Computed values

Zn2VIO7 (Pc) by r²SCAN -> calculated least direct gap 3.06 eV
NbMo3 (110) (Fm-3m) by r2SCAN+rVV10 -> work function 4.6 eV
Ta4N5 (I4/m) by isotropic Eliashberg theory in PBEsol -> superconducting temperature by isotropic Eliashberg theory 5.1 K
LiIr3 (031) (Imm2) by r²SCAN -> surface energy 2.5 J/m²
Mn2CoSn3 (001) (Cmmm) by r²SCAN -> surface energy 0.9 J/m²
Ti2Si3 (Fmmm) by r2SCAN, for the best-conducting or the mean polarisation (remark: above a zero of ε1 at 0.53 eV that is too damped to count) -> energy of the lowest plasmon for the best-conducting or the mean polarisation 19.42 eV
disodium diselenide (P6_3/mmc) by r²SCAN -> volume 25 Å³ per atom
FeTiTaO6 (P42nm), (110) surface by r2SCAN+U -> ionization potential 7.6 eV